Simulation summary

Crystal	Space group	System	Method	Electron affinity [eV]	lab value
trigonal AlScYN3	P3m1, No. 156	(11-20) face, 9.5 Å slab	GGA-PBE	2.18	-
tetragonal thorium silicate (ThSiO4)	I4_1/amd, No. 141	(110) face, 10.1 Å slab	r²SCAN	2.53	-
monoclinic Bi4PO4Cl	C2/m, No. 12	(010) face, 3.9 Å slab	WC	3.44	-
trigonal Al2GaAs3	P3m1, No. 156	(11-20) face, 10.0 Å slab	GGA-PBEsol	4.54	-
monoclinic ZnMgO2	C2/m, No. 12	(010) face, 4.5 Å slab	r²SCAN	3.93	-
cubic lithium antimonide	-	(110) face, 11.5 Å slab	GGA-PBEsol	3.13	Li3Sb (hexagonal, P63/mmc): electron affinity 2.9 eV (n-type)
cubic mercury telluride (HgTe)	F-43m, No. 216	(110) face, 13.8 Å slab	HSE	4.35	HgTe (F-43m): electron affinity 5.5 eV
Cd5SeTe4	R3m	(11-20) surface, 4.5 Å film	GGA-PBEsol	3.50	-
zinc-blende aluminum antimonide	-	(110) face, 4.4 Å slab	r²SCAN	3.65	electron affinity 3.65 eV (single crystal, (110) face, photoelectric threshold minus gap)
rhombohedral gallium(II) sulfide (GaS)	R-3m, No. 166	free-standing 2D crystal, 1-layer	DFT-LDA	3.85	-
zirconia (ZrO2)	-	(010)-oriented film, thickness ≈ 8 Å, W substituted for the outermost Zr	HSE06@PBE	3.37	-
TiO2	Pnma	(010) surface, 5.7 Å film	RPBE	4.24	TiO2 (phase not stated): electron affinity 4.1 eV